Computed values

- low-density amorphous InGaZnO4 (5.53 g/cm³), Zn atom (neighbours O at 1.96, 1.97, 2.04 and 2.05 Å; nearest metal In at 3.13 Å; 5.34 Å from the defect) at an O vacancy holding one H (charge 0; as H on metal; the missing O was bonded to 2 In and 1 Ga; nearest metals In at 1.7 Å, In at 2.1 Å, Ga at 2.9 Å, Zn at 3.0 Å and Ga at 3.1 Å): r²SCAN (remark: not checked against measurements; a learned potential made the glass; it may ionize in a larger cell; the isotropic part lacks core polarization; this form is never the stable one in HSE06) isotropic ⁶⁷Zn hyperfine coupling constant 17.4 MHz, principal ⁶⁷Zn hyperfine coupling constant of smallest magnitude 16.5 MHz, zinc-67 principal hyperfine parameter A of intermediate magnitude 16.8 MHz, largest-magnitude ⁶⁷Zn A-tensor principal component 18.9 MHz
- a-GaZnO (Ga:Zn = 2:1), Zn atom (neighbours O at 1.99, 2.02 and 2.04 Å; H at 1.71 Å; nearest metal Zn at 2.90 Å; 1.71 Å from the defect) at an O vacancy with one H 3.0 Å away (charge 0; as H on metal; the missing O was bonded to 2 Ga and 2 Zn; the metals nearest to the vacant site are Ga at 1.9 Å, Zn at 2.1 Å, Ga at 2.1 Å, Zn at 3.2 Å and Ga at 3.2 Å): HSE06 on r2SCAN geometries (remark: not checked against measurements; a learned potential made the glass; the isotropic part lacks core polarization; this form is never the stable one in HSE06) isotropic ⁶⁷Zn hyperfine coupling constant 47.1 MHz, principal ⁶⁷Zn hyperfine coupling constant of smallest magnitude 44.3 MHz, zinc-67 principal hyperfine parameter A of intermediate magnitude 45.2 MHz, largest-magnitude ⁶⁷Zn A-tensor principal component 51.8 MHz